Simulation summary

hybrid DFT (HSE06) gives a manganese-on-tungsten substitution in Mo3WTaN5 [P3m1, #156] (1/4 substitution) (remark: doubtful: it includes the strain energy of another functional's geometry) a substitutional energy of -1.36 eV.

SOGGA predicts that a zinc-on-nickel substitution in GaNi2Si [P4/mmm, #123] (1/16 substitution) (remark: doubtful: it includes the strain energy of another functional's geometry) has a substitutional energy of 2.24 eV.

hybrid DFT (HSE06) gives a platinum-on-copper substitution in CuZrGe [P4/nmm, #129] (1/8 substitution) a substitutional energy of -1.11 eV.

AM05 predicts that Te substituting for Sb in RaCa2Sb2 [P-3m1] (1 in 12) (remark: doubtful: it includes the strain energy of another functional's geometry) has a substitutional energy of -0.49 eV.

PET-OMat-S+D3(BJ) (machine-learned potential) gives Sn substituting for As (site 1 of 3) in In2Ga3As3Sb2 [Cm] (1 in 9) a substitutional energy of 0.77 eV.

DFT (PBEsol) predicts that a cadmium-on-silver substitution (site 4 of 6) in In2Ag3Au [P3m1, #156] (1/24 substitution) has a substitutional energy of -0.09 eV.

r2SCAN+SOC gives a platinum-on-silver substitution (14-fold site) in Ag3ZrSc4 [P4/mmm, #123] (1/12 substitution) (remark: doubtful: it includes the strain energy of another functional's geometry) a substitutional energy of -2.25 eV.

PET-OMAD-S (machine-learned potential) predicts that a tungsten-on-zirconium substitution in Zn3NiZr2 [P63/mmc, #194] (1/12 substitution) has a substitutional energy of 1.38 eV.

r2SCAN+rVV10 predicts that a copper-on-nickel substitution in NiMgO2 [Pmmm, #47] (1/8 substitution) has a substitutional energy of 1.30 eV.

hybrid DFT (HSE06) predicts that a rhenium-on-aluminum substitution (next to 1 N) in Al6C3N2 [R-3m, #166] (1/24 substitution) (remark: doubtful: it includes the strain energy of another functional's geometry) has a substitutional energy of 4.34 eV.

r2SCAN+rVV10 predicts that an oxygen-on-fluorine substitution (5-fold site) in TlFr4F5 [I4, #79] (1/15 substitution) has a substitutional energy of 3.78 eV.

hybrid DFT (HSE06) predicts that Te substituting for As (site 3 of 3) in InGa5PAs5 [P2] (1 in 10) (remark: doubtful) has a substitutional energy of 1.24 eV.

r2SCAN+rVV10 gives a chromium-on-manganese substitution in MnSrP [P4/nmm, #129] (1/8 substitution) a substitutional energy of 0.17 eV.

SevenNet-l3i5 (machine-learned potential) gives a nitrogen-on-sulfur substitution (next to 3 Ge) in SnGe6S3Te4 [Cm, #8] (1/6 substitution) a substitutional energy of 1.42 eV.

rVV10 gives a boron-on-arsenic substitution (6-fold site) in As2Se3 [C2/m, #12] (1/12 substitution) a substitutional energy of 0.96 eV.

DFT (PBEsol) gives a gallium-on-silicon substitution (site 2 of 2) in BaSi2 [C2/m, #12] (1/16 substitution) a substitutional energy of -0.26 eV.

DFT (PBEsol) predicts that Lu substituting for Y (next to 2 Ir and 4 Te) in Y4IrTe3 [Cmmm] (1 in 16) has a substitutional energy of 0.28 eV.

HSE06+D3(BJ) gives a gallium-on-titanium substitution in TiZrSe3Te [P3m1, #156] (1/4 substitution) a substitutional energy of 2.72 eV.

DFT (r2SCAN) predicts that a cesium-on-barium substitution in scheelite-type WBaO4 (1/4 substitution) has a substitutional energy of 6.21 eV.

rMS-RPBEl gives an aluminum-on-palladium substitution in pyrite-type PdF2 (1/8 substitution) (remark: doubtful: it includes the strain energy of another functional's geometry) a substitutional energy of -7.87 eV.

hybrid DFT (HSE06) gives a gallium-on-germanium substitution (site 2 of 2) in SnMgGe2O6 [R3, #146] (1/8 substitution) (remark: doubtful: it includes the strain energy of another functional's geometry) a substitutional energy of 1.28 eV.

r2SCAN+rVV10 predicts that Ru substituting for Cu in 3R β-CuCNS [R3m] (1 in 8) has a substitutional energy of 2.34 eV.

hybrid DFT (HSE06) gives a palladium-on-vanadium substitution in Cr3Si-type PtV3 (1/24 substitution) a substitutional energy of 0.36 eV.

SG4 gives a mercury-on-gold substitution (site 1 of 2) in AgAu3La2 [Fmmm, #69] (1/18 substitution) (remark: doubtful: it includes the strain energy of another functional's geometry) a substitutional energy of 0.15 eV.